{"compound": "orthorhombic HfO2", "space_group": "Pca2_1", "system": "nearest-neighbor Zr_Hf–V_O pair, charge +1, spin 1/2, on the O site with 3 Hf at a mean 2.10 Å, about C1 symmetry, nucleus: Hf with 6 O at 2.01 to 2.22 Å, 3.92 Å from the atom with the most spin", "method": "HSE06", "remark": "the electron may be partly the host's own; the isotropic part lacks core polarization", "A_iso(¹⁷⁷Hf) [MHz]": 49.6, "¹⁷⁷Hf anisotropic hyperfine parameter b (A∥ = a + 2b) [MHz]": 7.10}